{"compound": "baddeleyite (zirconium oxide)", "system": "Ca_Zr–Ta_Zr center, charge -2, spin 1/2, about C1 symmetry, nucleus: Zr with 7 O at 2.06 to 2.27 Å, 3.43 Å from the atom with the most spin", "method": "PBEsol on HSE06 geometries", "remark": "hardly checked against measurements for such a metal; the isotropic part is numerically unsure by about 3 MHz; the isotropic part lacks core polarization", "isotropic ⁹¹Zr hyperfine coupling a [MHz]": -12.0}
{"compound": "c-indium sesquioxide", "system": "C_O, total magnetic moment 1 μB for q = +5 and 0 μB for q = +4, metastable configuration at q = +4", "method": "DD-r²SCAN", "remark": "it has rearranged away from the named sites; one charge is never the lowest (negative U); the same atoms are lower as another defect; an unsure charge correction; such values missed their lab check", "vertical photoionization energy (electron release from charge +4) [eV]": 2.39}
{"compound": "O adsorbed on clean Rh(111), coverage 8.0 nm⁻²", "system": "reaction H2O(g) → O(surface) + H2(g), 0.75 nm² supercell", "method": "RPBE//r²SCAN+rVV10", "remark": "r2SCAN+rVV10 missed its lab check; r2SCAN+rVV10's magnetism here may be an artefact", "mean reaction energy (from zero up to this coverage) [eV]": 0.98}
{"compound": "bilayer of PtSSe (S-Pt-Se from the bottom) in AbC BcA stacking", "system": "stacking order: bottom → top, anions: uppercase", "method": "HSE06-D3(BJ) on r²SCAN+rVV10 geometries", "remark": "not checked against measurements; sensitive to the layer spacing, which this method didn't relax", "energy relative to AbC AbC stacking [meV per unit cell]": 67.51}
{"compound": "bare tetragonal SrTiO3(001), SrO-ended", "system": "ordered monolayer of the phosphonic acid C10H6F17O3P (R-PO(OH)2 → RPO3H* + H*, R = 1H,1H,2H,2H-perfluorodecyl, H* on a surface anion), 1.65 molecules/nm², 1 per cell", "method": "r²SCAN+rVV10 on rev-vdW-DF2 geometries", "remark": "this kind of calculation missed its lab check; such changes were mostly too negative; protons moved, so the layer isn't quite the equation's product", "change in work function on coating (the step in the vacuum level, with no band bending) [eV]": 2.35}
{"compound": "amorphous oxide with a metal composition of In:Ga:Zn = 2:3:1", "system": "O atom (bonded to 1 In and 2 Ga; 2.59 Å from the defect) at an O vacancy holding two H (charge 0; as two H on metals; the missing O was bonded to 1 In and 2 Ga; nearest metals Ga at 1.8 Å, In at 2.2 Å, Ga at 2.4 Å, Ga at 3.4 Å and Ga at 3.8 Å)", "method": "LAK on r²SCAN geometries", "remark": "such values missed their lab check; a learned potential made the glass", "quadrupole coupling C_Q of ¹⁷O [MHz]": 4.60}
{"compound": "bare InAs(110)", "system": "band of the antisymmetric C-H stretch of CH3 bonded to Si (6 modes per cell) at the reacting site after the step SiMe3(NMe2) → SiMe3* + NMe2*, 1.6 nm² cell", "method": "rev-vdW-DF2", "remark": "the product may have lower forms", "mean length of the stretching bonds [Å]": 1.103}
{"compound": "4H-SiC", "space_group": "P63mc", "system": "Ti on C's site, 4H polytype, hexagonal (h) C site, charge +1, 1 unpaired electron, Ti relaxed off the site, like an interstitial beside a vacancy, no free-carrier scattering, 1e20 defects/cm³, averaged over directions", "method": "HSE06 (partly with r²SCAN force constants) + T-matrix and Boltzmann transport", "remark": "the same calculation in r2SCAN missed its lab check on dopants that give free carriers; the defect's scattering is probably a little low; leaves out scattering by the defect's spin or reorientation; from a small supercell, whose images affect the defect strongly", "lattice thermal conductivity at 300 K (free paths limited by boundaries to 20 nm) [W/(m K)]": 21.3, "lattice thermal conductivity at 300 K (free paths limited by boundaries to 100 nm) [W/(m K)]": 40.2, "lattice thermal conductivity at 300 K (free paths limited by boundaries to 1000 nm) [W/(m K)]": 71.7}
{"compound": "reaction Si3H8* + F* → SiH3SiH2SiH2* + HF* on Si-terminated NbSi2(10-12) precovered with 16.3 F per nm²", "system": "supercell area of 1.53 nm²", "method": "harmonic transition-state theory on RPBE//rev-vdW-DF2", "remark": "the surface itself rearranges; the layer rearranges into a lower form than its reference; it may split as it lands; the layer rearranges into a higher form than its reference, and a lower one may exist; the layer has a lower arrangement that the search missed; may include a further rebuilding of the surface", "log10 of the forward rate constant in s⁻¹ (200 °C, per site at unit coverages)": -8.0, "log10 of the forward rate constant in s⁻¹ (300 °C, per site at unit coverages)": -4.5, "log10 of the forward rate constant in s⁻¹ (400 °C, per site at unit coverages)": -2.0}
{"compound": "silicon", "system": "Zn_Si–Ni_i center, charge 0, spin 1, about C3v symmetry, nucleus: Ni with 1 Zn at 2.30 Å and 6 Si at 2.48 to 2.59 Å, part of the defect and with the most spin", "method": "HSE06", "remark": "transition-metal guests' couplings missed their lab check; the ground state is unsure; much of the isotropic part may be the PAW potential's error; the orbital term is left out, and may be large", "isotropic ⁶¹Ni hyperfine coupling a [MHz]": 42.3}
{"compound": "a free-standing (201) film of 8 cation layers cut from antipolar orthorhombic (Pbca) HfO2", "system": "indexed on a 10.0 × 5.2 × 5.0 Å cell, with 6 H2O taken up on each face per 74 Å² cell", "method": "r²SCAN+rVV10", "remark": "not checked against measurements", "surface stress along the cell's 5.21 Å edge (positive if tensile) [N/m]": -0.58, "surface stress perpendicular to the cell's 5.21 Å edge (positive if tensile) [N/m]": 0.58, "magnitude of the shear surface stress along the cell's 5.21 Å edge [N/m]": 0.00}
{"compound": "SiClF2* → SiClF* + F* on Co/Si-terminated CoSi2(110)", "method": "optB88-vdW//rev-vdW-DF2", "remark": "the same calculation in rev-vdW-DF2 missed its lab check", "activation barrier from the adsorbed reactant [eV]": 0.49}